DFT results

According to TASK, an O vacancy with added 2 H near the interface of SiO2 on the polar faces of 4H-SiC (0.9 Å into the amorphous SiO2 from interface 1, the Si face (0001) of 4H-SiC against SiO2) (remark: one site in one model; shallow levels aren't counted; the passivant doesn't stay bonded at the defect) has a trap charge state in equilibrium with EF at Ev of 4H-SiC of 2 e and a q at EF = E_CBM (4H-SiC) of 0.00 e.